underdense amorphous InGaZnO4 of density 5.53 g/cm³, Zn atom (neighbours O at 2.04, 2.12, 2.24 and 2.25 Å; H at 1.64 Å; nearest metal Ga at 2.92 Å; 1.64 Å from the defect) at interstitial H (charge -1; as H on metal; nearest metals Zn at 1.6 Å, Ga at 2.0 Å, Zn at 3.0 Å, Zn at 3.1 Å and In at 3.2 Å) by r2SCAN (remark: such values missed their lab check; a learned potential made the glass; usually not the lowest form at this charge) => ⁶⁷Zn quadrupolar coupling constant C_Q -22.8 MHz, electric field gradient asymmetry parameter 0.31